Computed values

Within HSE06 hybrid DFT, a Mn dopant on a Zr site in monoclinic ZrO₂ [P2₁/c] (charge -2, spin 5/2, about C1 symmetry, nucleus: Zr with 7 O at 1.97 to 2.33 Å, 3.85 Å from the atom with the most spin) (remark: not checked against measurements) is found to have a ⁹¹Zr quadrupole coupling constant C_Q of -21.8 MHz and an asymmetry parameter of the electric-field-gradient (EFG) tensor of 0.75.

A La dopant on a Zr site complexed with an Y dopant on a Hf site in ordered Hf₀.₅Zr₀.₅O₂ [Pc] (polar orthorhombic phase, Hf and Zr in alternate (001) planes, charge -1, spin 1/2, about C1 symmetry, nucleus: Zr with 7 O at 2.03 to 2.31 Å, 2.13 Å from the atom with the most spin) was studied in r2SCAN on HSE06 geometries (remark: this charge is never the stable one; the sign means little, as η is near 1), where its ⁹¹Zr quadrupole coupling constant C_Q equals 33.3 MHz.